Calculated properties

According to TASK on r²SCAN geometries, Si3Ge (P-4m2) with In on 12.5% of the Ge sites (1.5×10²¹ cm⁻³) (ordered alloy, periodic array of neutral dopants, at the undoped r2SCAN lattice, no spin-orbit coupling) (remark: not checked against measurements) has a hole–dopant scattering potential (rms matrix element × cell volume) for states 0.81 Å⁻¹ apart and 0.34 eV from the band edge of 160 eV Å³.
At the ωB97X-D3(BJ) level, gaseous RuO(OH)⁺ (singlet, cation of: hydroxooxoruthenium) shows a shortest Ru–O bond length (central atom to ligand) of 1.569 Å, a longest Ru–O distance from the central atom to a ligand of 1.778 Å and a bond angle ∠(O–Ru–O) of 165 degrees.
According to ωB97M-V//ωB97X-D3(BJ), the gas-phase oxidative addition Co(CO)3 + HI → CoHI(CO)3 (remark: this method missed its lab check on activation energies) has a H(TS) − H(separated reactants) at 298 K on the doublet (S = 1/2) surface of -22.4 kJ mol⁻¹.
According to transition-state theory on optB88-vdW//r²SCAN+rVV10, MoO2Cl2 adsorbed on a full inhibitor layer of trimethoxy(propyl)silane (bound by Si(nPr)(OMe)3 + H* → SiC5H13O2* + CH4O; 2.0 per nm²) on a-TiO2 (4.1 OH/nm²) (lateral cell area: 1.46 nm²) (remark: not checked against measurements; one patch of a glass that a learned potential made; with estimated vibrations) has an Arrhenius desorption activation energy of the intact molecule at 400 °C of 1.41 eV, a log10 k_des (k_des in s⁻¹) for desorption of the intact molecule at 250 °C of 4.3, a log10 k_des (k_des in s⁻¹) for desorption of the intact molecule at 400 °C of 7.3 and a log10 k_des (k_des in s⁻¹) for desorption of the intact molecule at 550 °C of 9.2.
According to rev-vdW-DF2, Co(CH3C(O)CHC(CH2)O)(acac) adsorbed on Al/Co-terminated CoAl(110) (acac: acetylacetonate) (remark: the program warned about an electronic state) has a length of the longest Co-O bond within the adsorbed species of 1.94 Å and a length of the longest C-O bond within the adsorbed species of 1.41 Å.
At the HSE06 ΔSCF on r²SCAN+rVV10 geometries level, an F atom (bonded to Zr of the surface; accepting an H bond from O; one of 2 alike) of reacted F2 (split into 2 × F (on Zr)) on hydroxylated monoclinic ZrO2(-111), with 4.5 bridging OH per nm² (coverage 0.75 per nm²) (remark: its lab check passed, but had no case like this; other products may be lower) shows a F 1s BE (vs. E_vac of the adsorbate-free surface, one-point calibration to experiment) of 688.40 eV.
According to harmonic transition-state theory on optB88-vdW//rev-vdW-DF2, the reaction BHBr* → BBr* + H* on W(110) (remark: the same calculation in rev-vdW-DF2 missed its lab check on barriers) has a log10 of the forward rate coefficient in s⁻¹ at 200 °C of 10.3, a log10 of the forward rate coefficient in s⁻¹ at 300 °C of 10.8, a log10 of the forward rate coefficient in s⁻¹ at 400 °C of 11.1 and a common logarithm of the rate constant of the back reaction in s⁻¹ per site, at 300 °C and unit coverages of 9.2.
According to r²SCAN+rVV10 on rescaled r²SCAN geometries, the point defect O_i in ScAl (space group #221) (lowest-energy site, O coordinated by 2 Al and 4 Sc, relative to gas-phase O2) (remark: not checked against measurements) has a dissolution energy neglecting zero-point vibrations of -5.04 eV and a solution energy including r2SCAN zero-point energy of -5.02 eV.
According to scalar-relativistic MP2, a free pair of neutral bismuth atoms (state: lowest found, energy reference: free atoms) (remark: not checked against measurements; lacks spin-orbit coupling, which matters here) has a pair potential V(r) at r = 1.2 Å of 193.9 eV, a pair potential V(r) at r = 1.3 Å of 126.5 eV, a pair potential V(r) at r = 1.4 Å of 83.11 eV, a pair potential V(r) at r = 1.5 Å of 54.74 eV, a pair potential V(r) at r = 1.6 Å of 35.88 eV and a pair potential V(r) at r = 1.8 Å of 14.51 eV.
According to r²SCAN with semicore states, an O atom (bonded to 2 In and 1 Zn at 1.91 to 2.07 Å) in low-density a-InGaZnO4 (ρ = 4.75 g/cm³) (defect-free, melt-quenched sample 4) (remark: such values missed their lab check; a learned potential made the glass; the sign means little, as η is near 1) has an oxygen-17 quadrupolar coupling C_Q of 5.58 MHz.
According to hybrid DFT (HSE06), Cr on Ga's site in zinc-blende GaAs (space group F-43m) (net spin 2 μB at charge +1 and 3 μB at charge 0) (remark: may be a broken-symmetry spin state; such barriers missed their lab check, and real ones can be far lower) has a Marcus-theory energy barrier to electron capture, initial charge +1 of 2.36 eV, a classical h⁺ capture barrier (CCD curve crossing, q_initial = 0) of 0.01 eV and a non-radiative hole-capture barrier by Marcus theory, starting from charge state 0 of 0.01 eV.
According to r²SCAN+rVV10, the reaction Al* + F* + CH4(g) → Al(CH3)* + HF(g) at a top Al atom (originally bonded to 2 O and 2 F) on non-crystalline Al2O3 with 7.2 F atoms per square nanometre (lateral cell area of 1.11 nm²) (remark: not checked against measurements; one patch of a glass that a learned potential made; the surface is metastable, as it has a lower form) has a reaction energy for uptake of the ligand of 1.91 eV.
According to HSE06 on r²SCAN geometries, an O atom (bonded to 3 Ga at 1.91 to 2.01 Å) in Ga2O3 in the amorphous phase (defect-free, melt-quenched sample 3) (remark: such values missed their lab check; a learned potential made the glass) has an oxygen-17 quadrupolar coupling C_Q of 5.22 MHz.
At the ωB97X-D3(BJ) level, gaseous Se(vinyl) (name: vinylselenium) shows a selenium–carbon distance (centre to ligand) of 1.857 Å.
At the hybrid DFT (HSE06) level, Sn_S in free-standing monolayer 2H-WS2 (remark: such sites, shapes and spins missed their lab check) shows a total magnetic moment (spin only) in charge state +1 of 1 μB, a distance from Sn to the nearest W atom, charge state q = +1 of 3.06 Å, a Bader charge of the Sn atom in charge state +1 of 0.68 e, a total magnetic moment (spin only) in charge state 0 of 2 μB, a distance from Sn to the nearest W atom, charge state q = 0 of 2.98 Å and a Bader charge of the Sn atom in charge state 0 of 0.53 e.
According to rev-vdW-DF2, CH4 adsorbed on the TiSi2 (131) facet terminated by silicon and titanium (C54 structure, a axis shortest, c axis longest) (remark: this method missed its lab check on binding energies) has a harmonic free energy of adsorption at 10 Pa and 200 °C of 0.53 eV, a harmonic free energy of adsorption at 10 Pa and 300 °C of 0.72 eV and a harmonic free energy of adsorption at 10 Pa and 400 °C of 0.91 eV.
According to r²SCAN-D4//ωB97X-D3(BJ), the gas-phase dissociative electron attachment e⁻ + EtCHO → CH3CH2CO + H⁻ (parent molecule: propanal) (remark: not checked against measurements) has a 0 K thermochemical threshold energy of 2.94 eV.
At the ωB97M-V//ωB97X-D3(BJ) level, the gas-phase dissociative electron attachment e⁻ + Si(OH)(OEt)2 → Si(OH)(OEt) + OEt⁻ (remark: not checked against measurements) shows a 0 K thermochemical threshold energy of 1.04 eV.
According to LAK + defect scattering theory, off-center H on Al's site in zirconium trialuminide (space group #139) (Al site (4e) in the ZrAl3-type structure) (remark: not checked against measurements) has an orientationally averaged specific residual resistivity (dilute limit) of 13.7 μΩ cm per at.%.
According to r²SCAN+rVV10, SiH4 adsorbed on Ru(0001), with a quarter layer of O in hcp hollows (2×2) (coverage 0.99 per nm², reacted: split into SiH2 (on Ru) and 2 × H (on Ru), 2 Si-H bonds opened) has a ΔEc,nl on adsorption (nonlocal dispersion term) of -0.36 eV.
According to r²SCAN+rVV10, an M-phase (P21/c) Hf0.5Zr0.5O2 (110) film with 4 layers of metal ions and vacuum on both sides (Hf planes alternating with Zr planes, no capping or adsorbates) (remark: not checked against measurements; the k-mesh can miss a band edge) has a two-surface average ionization energy (IE) of 6.14 eV, a mean electron affinity of the two faces of 1.89 eV and a theoretical E_gap (counting any surface states) of 4.25 eV.
According to rev-vdW-DF2, the reaction Co(iPr-dad)2(g) + 4 SiH3Cl(g) → CoSi2(s) + 8/3 CH3CCH(g) + 2 SiCl2(g) + 2 CH3CN(g) + C2H4(g) + 2 HCN(g) + 32/3 H2(g) (iPr-dad: 1,4-diisopropyl-1,4-diazabutadiene) (remark: this method missed its lab check, putting depositions too far uphill) has a ΔE_elec of reaction of 13.29 eV, a free energy of reaction, ΔGr, at 200 °C and a partial pressure of 1 bar for each gas of 0.78 eV, a free energy of reaction, ΔGr, at 300 °C and a partial pressure of 1 bar for each gas of -1.43 eV and a free energy of reaction, ΔGr, at 400 °C and a partial pressure of 1 bar for each gas of -3.64 eV.
According to ωB97M-V/SMD//B3LYP-D4, the intermediate in the aqueous cleavage of the Si-C bond of Si(OH)3-CH3 (a cluster model of a low-k organosilicate) by NH2O⁻ (3 further explicit waters, etchant at 1 mol/L, associative path; at this point: adduct) has a WBI of the Si–C bond to the leaving group of 0.74, an IAO charge on the central Si atom of 1.76 e and a net atomic charge of the leaving C from IAO population analysis of -0.93 e.
At the optB88-vdW//r²SCAN+rVV10 level, the reaction [C4H9S]* + MoO2Cl2 → Cl* + [C4H9S]MoO2Cl at a full inhibitor layer of butanethiol (bound by BuSH → C4H9S* + ½ H2; 5.4 per nm²) on clean Pt(111) surface (lateral cell area: 1.67 nm²) (remark: not checked against measurements; from a constrained structure, not a true saddle; the top may be a constrained point on the way into the layer) shows a transition-state level, with the zero of energy at the separated reactants of 1.32 eV.